- LaMg14Al [P-6m2]: r2SCAN electronic density of states at the Fermi level N(E_F) 0.48 per eV per atom
- hexagonal LuPt2B [No. 180]: r2SCAN Re(ε) at 633 nm 5.7, ε″(633 nm) 17
- monoclinic Ir3Zn [No. 12]: r2SCAN absorption cross section per unit volume of a small sphere in water from 400 to 700 nm 10 μm²/μm³, absorption cross section per unit volume of a small sphere in water from 700 to 1350 nm 2.6 μm²/μm³
- hexagonal Nb2NiZn3 [No. 194]: r2SCAN average net Bader charge per Nb atom 0.76 e, average net Bader charge per Ni atom -0.68 e, average net Bader charge per Zn atom -0.28 e
- orthorhombic Ti8Pt7Al15 [No. 44]: r2SCAN heat of formation -0.88 eV per atom
- tetragonal HfTi2Bi [No. 123]: r2SCAN average net Bader charge per Hf atom 0.24 e, average net Bader charge per Ti atom 0.52 e, average net Bader charge per Bi atom -1.29 e
- V3NiAu [I4mm]: r2SCAN Drude plasma energy ħΩ_p 2.93 eV, root-mean-square Fermi velocity 2.35 ×10⁵ m/s, ρ·λ 14.9 ×10⁻¹⁶ Ω m², min. plasma freq. 1.78 eV, highest plasma frequency ω_p in any direction 3.36 eV, ρλ product along the best axis 11.6 ×10⁻¹⁶ Ω m²
- orthorhombic cobalt(III) phosphate [No. 62]: r²SCAN+U principal EFG component V_zz at the Co site 11.6 ×10²¹ V/m², cobalt electric field gradient (EFG) asymmetry parameter 0.17, absolute value of eQV_zz/h at the cobalt nucleus 118 MHz, highest zero-field quadrupole resonance frequency of the Co nuclei 25.2 MHz, principal EFG component V_zz at the P site -0.90 ×10²¹ V/m², phosphorus electric field gradient (EFG) asymmetry parameter 0.36